Computed values

tetragonal Ir5Co3 [P4/mmm] by PBEsol -> density of states within about 0.2 eV of the Fermi level 1.185 states/eV per atom, spin polarisation near the Fermi level -6.92 %, shear modulus (Hill average) 199.9 GPa, Young's modulus (Hill average) 497.9 GPa, elastic constant C11 631.3 GPa, elastic constant C12 135.9 GPa
monoclinic Te4O4SeS3 [Cm] by r²SCAN (remark: doubtful: it includes the strain energy of another functional's geometry) -> energy of mixing from TeOSe and TeOS in the P21/m structure 1.182 meV/atom